diffusion of the O self-interstitial along the (110) twin boundary in monoclinic ZrO2, charge 0 | HSE06 hybrid DFT (remark: the same calculation in r2SCAN missed its lab check) | E_seg relative to the same defect in bulk ZrO₂ (negative = bound) -0.40 eV